{"compound": "tetragonal magnesium germanium phosphide", "space_group": "P-4m2", "system": "uniaxial strain ∥ [100]: -0.5%", "method": "SCAN", "computed smallest direct gap [eV]": 0.534, "experimental value": "unstrained MgGeP2 (sphalerite, F-43m): band gap 2.0 eV"}
{"compound": "MgHg3Se2Te2", "space_group": "Cmm2", "method": "revPBE0", "computed smallest direct gap [eV]": 1.355}
{"compound": "orthorhombic ZnSn3O4", "space_group": "Pmm2", "method": "hybrid DFT (HSE06)", "computed smallest direct gap [eV]": 2.340}
{"compound": "rhombohedral ordered In0.6Al0.4As", "space_group": "R3m", "system": "ε = +4.5% along [0001], all other strain components zero", "method": "evGW0@r²SCAN", "computed smallest direct gap [eV]": 0.594}
{"compound": "Zr2Te3SeCl4", "space_group": "Cm", "system": "+3% shear strain between [100] and [010]", "method": "hybrid DFT (HSE06)", "computed smallest direct gap [eV]": 1.779, "energy relative to the unstrained cell [meV/atom]": 2.116, "shear stress [GPa]": 0.675}
{"compound": "La2PbSnO6", "space_group": "R-3", "method": "M06-SX", "computed smallest direct gap [eV]": 4.232}
{"compound": "chalcopyrite zinc silicon phosphide", "space_group": "I-42d", "system": "biaxially strained by +1% in the (100) plane", "method": "DD-r²SCANH", "computed smallest direct gap [eV]": 2.106, "experimental value": "unstrained ZnSiP2 (I-42d): smallest direct gap 3.03 eV (80 K, thermoreflection)"}
{"compound": "trigonal MgAg2Te2", "space_group": "P-3m1", "method": "r²SCANh", "computed smallest direct gap [eV]": 1.655}